Simulation summary

HSE predicts that a defect pair of a vanadium dopant on a silicon site and a vacant carbon site in 4H-carborundum (4H polytype, charge -2, spin 1/2, on the hexagonal site of C and the quasi-cubic site of Si, about Cs symmetry, nucleus: Si with 3 C at 1.91 to 1.92 Å and 1 V at 2.49 Å, 2.49 Å from the atom with the most spin) (remark: the isotropic part lacks core polarization) has a Fermi-contact hyperfine coupling a for silicon-29 of 135 MHz and a ²⁹Si anisotropic hyperfine parameter b (with A∥ = a + 2b) of 10.2 MHz.

HSE gives the boron-fluorine pair (B_Ge–Fᵢ) in zinc-blende SiGe (an ordered alloy, charge -1, spin 1/2, about Cs symmetry, nucleus: Si with 4 Ge at 2.38 to 2.40 Å, 5.54 Å from the atom with the most spin, mean of 2 alike) (remark: this charge is never the stable one; probably depends on the cell's size; the isotropic part lacks core polarization) a Fermi-contact hyperfine coupling a for silicon-29 of -30.5 MHz and a ²⁹Si anisotropic hyperfine parameter b (with A∥ = a + 2b) of -2.13 MHz.

DD-PBE0 on HSE06 geometries predicts that Al on Si's site next to Hf on Si's site in α-quartz SiO2 (space group P3221) (charge 0, spin 1/2, about C1 symmetry, nucleus: Si with 4 O at 1.60 to 1.62 Å, 5.46 Å from the atom with the most spin) (remark: HSE06, which gave the structure, may spread the hole too far; the isotropic part lacks core polarization) has a Fermi-contact hyperfine coupling a for silicon-29 of 0.44 MHz and a ²⁹Si anisotropic hyperfine parameter b (with A∥ = a + 2b) of -0.17 MHz.

DD-PBE0 on HSE06 geometries predicts that Be on Si's site in diamond cubic Si (space group Fd-3m) (charge -1, spin 1/2, about Cs symmetry, nucleus: Si with 1 Be at 2.33 Å and 3 Si at 2.35 to 2.36 Å, with the most spin) (remark: probably depends on the cell's size; the isotropic part lacks core polarization) has a Fermi-contact hyperfine coupling a for silicon-29 of -70.6 MHz and a ²⁹Si anisotropic hyperfine parameter b (with A∥ = a + 2b) of -20.5 MHz.

HSE gives Pd on Si's site in beta-Si3N4 (space group P63/m) (charge 0, spin 1, about C1 symmetry, nucleus: Si with 4 N at 1.69 to 1.74 Å, 3.1 Å from the atom with the most spin) (remark: the ground state is unsure; the isotropic part lacks core polarization) a Fermi-contact hyperfine coupling a for silicon-29 of -3.13 MHz and a ²⁹Si anisotropic hyperfine parameter b (with A∥ = a + 2b) of -0.78 MHz.

DD-PBE0 on HSE06 geometries predicts that the boron-phosphorus pair (B_Si–P_Si) in sinoite (disilicon dinitride oxide) (charge -1, spin 1/2, about C1 symmetry, nucleus: Si with 1 O at 1.63 Å and 3 N at 1.71 to 1.73 Å, 4.65 Å from the atom with the most spin) (remark: this charge is never the stable one; the isotropic part lacks core polarization) has a Fermi-contact hyperfine coupling a for silicon-29 of -13.1 MHz and a ²⁹Si anisotropic hyperfine parameter b (with A∥ = a + 2b) of -1.33 MHz.